Calculated properties

InGaB2P4 in C2 (C2 order) was studied in GGA-PBEsol, where its energy relative to the Amm2 order equals -9.614 meV/atom.

Ni$_{2}$Rh$_{4}$TaW in C2 was studied in GAM (remark: doubtful: it includes the strain energy of another functional's geometry), where its energy relative to the Amm2 order equals 1.209 meV/atom.

Cd$_{2}$Hg$_{2}$SeTe$_{3}$ in Cm was studied in r²SCAN, where its energy relative to the Amm2 order equals -0.652 meV/atom.

Within SevenNet-0 (machine-learned potential), Co$_{4}$Ir$_{2}$TaV$_{3}$ in Pmn2$_{1}$ (remark: doubtful: the cells may differ in a second way, such as a distortion that only some of them made, so their differences needn't come from the stated change) is found to have an energy relative to the Amm2 order of -64.26 meV/atom.